Calculated properties

rVV10 gives InGa₇Se₅S₃ (P3m1, trigonal) a calculated width of the largest electronic gap close to E_F of 0.479 eV and a calculated gap between the highest occupied and lowest unoccupied levels of 0.479 eV.
HSE06 gives the neutral Vac_O defect (site 4 of 4) in Lu₂TaNbO₈ (P2, monoclinic) (24-atom cell) a calculated width of the largest electronic gap close to E_F of 3.255 eV and a calculated gap between the highest occupied and lowest unoccupied levels of 1.849 eV.